compound  symmetry  case  theory  result
Ta6W6S12SbTe11  P31m  -  r2SCAN+D3(BJ)  cell length a 5.781 Å; unit-cell parameter c 26.93 Å
Mg2IrCu3  R-3m  -  r²SCAN  cell length a 4.820 Å; unit-cell parameter c 12.95 Å
HgZnSTe  P-4m2  chlorine atom occupying a tellurium lattice site (next to 4 Hg), 1/8 substitution  r²SCAN  cell length a 4.208 Å; unit-cell parameter c 12.26 Å; ⟨dNN⟩ (dopant site, 4-fold coordination) 2.918 Å; volume change per atom 0.245 %
IrZn15  P-6m2  -  r²SCAN  cell length a 5.468 Å; unit-cell parameter c 8.598 Å
TiTaRu2  Cmmm  manganese atom occupying a ruthenium lattice site (site 1 of 2), 1/12 substitution  r²SCAN  cell length a 6.214 Å; unit cell dimension b 18.60 Å; unit-cell parameter c 3.102 Å; ⟨dNN⟩ (dopant site, 14-fold coordination) 2.845 Å; volume change per atom -0.732 %
PuNiC2  Amm2  S substituting for C, 6.25% S  PBEsol  cell length a 3.592 Å; unit cell dimension b 4.541 Å; unit-cell parameter c 6.002 Å; average distance from the dopant site to its nearest neighbor 1.766 Å; volume change per atom 2.374 %
MgYRh  Pnma  zinc atom occupying a magnesium lattice site, 1/8 substitution  r²SCAN  cell length a 7.032 Å; unit cell dimension b 4.087 Å; unit-cell parameter c 8.474 Å; ⟨dNN⟩ (dopant site, 12-fold coordination) 3.016 Å; volume change per atom -1.279 %
La2Pd4AgSb3  C222  -  r²SCAN  cell length a 6.483 Å; unit cell dimension b 6.513 Å; unit-cell parameter c 10.58 Å